First-principles data

## aluminum copper silver oxide (Al2CuAgO4) [P-6m2]
r2SCAN results
electron band mass: 0.78 m_0